Simulation summary

We ran hybrid DFT (HSE06) on P substituting for N (site 2 of 2) in Zr4InN3 (space group P63/mmc) (1 in 18) and found that its substitution energy is 2.22 eV.